CrZrMg2N4 [No. 10]; EV93; net magnetic moment μ 0.25 μB per atom
RePbF6 [No. 148]; vdW-DF; net magnetic moment μ 0.38 μB per atom